{"formula": "orthorhombic CaCuZn2", "sg": "Cmcm, orthorhombic", "xc": "r2SCAN", "remark": "metallic, and in good metals electrons carry most of the heat", "electronic contribution to the thermal conductivity at 300 K (Wiedemann–Franz law) [W/mK]": 47, "B/G ratio": 1.82, "longitudinal acoustic velocity [km s⁻¹]": 3.97, "speed of sound (transverse waves) [km s⁻¹]": 2.24, "average sound velocity [km s⁻¹]": 2.49, "Debye temperature (Θ_D) [K]": 281, "κ_min [W/mK]": 0.67}
{"formula": "orthorhombic CuKS2SeTh", "sg": "Cmcm, orthorhombic", "xc": "r2SCAN + SOC", "valence-band spin splitting Δ_v [meV]": 0.00, "VB spin-splitting coefficient α [eV Å]": 0.00, "conduction band spin-splitting energy [meV]": 0.00, "spin-splitting parameter α of the conduction band [eV Å]": 0.00}